First-principles data

Ca$_2$MnGeO$_6$ (space group P2$_1$/c)
functional: r²SCAN+U shifted to the HSE06 gap
theoretical offset of the absorption onset above the band gap: 0.44 eV
E$_{onset}$ (direct absorption, α = 10/μm): 3.35 eV
direct optical absorption coefficient α at λ = 589 nm: 0.00 per μm
ideal solar cell efficiency for a 0.5 μm thick absorber with direct absorption only: 4.0 %

Ba$_7$Sc(BO$_3$)$_6$ (space group R$\bar{3}$)
functional: r²SCAN
ρλ along the worst axis: 143 ×10⁻¹⁶ Ω m²
charge-current spin polarization P$_j$: -100 %

TlSnGe$_2$Br$_8$ (space group P$\bar{1}$)
functional: r²SCAN+rVV10
Fermi-level density of states g(E$_F$) in the presence of SOC: 0.19 per eV per atom

K$_2$Bi$_2$SnS$_6$ (space group C2/m)
functional: r²SCAN+rVV10
effective mass of electrons: 0.82 m₀

CaCd$_4$F$_{10}$ (space group I4/mmm)
functional: r²SCAN
theoretical E$_g$: 4.09 eV

ScCoRu (space group Imma)
functional: r²SCAN
bulk elastic modulus: 158 GPa

La$_2$RuAl$_3$ (space group P6$_3$/mmc)
functional: r²SCAN
mean interband ε″ (800–2500 nm): 35

C8H7IO2Ru (space group P-1)
functional: r²SCAN+rVV10
Ru 4d orbital occupancy per atom: 6.9
occupied Ru 4d band center relative to the valence band maximum: -2.74 eV
H 1s orbital occupancy per atom: 0.6
occupied H 1s band center relative to the valence band maximum: -5.98 eV
C 2p orbital occupancy per atom: 2.7
occupied C 2p band center relative to the valence band maximum: -5.39 eV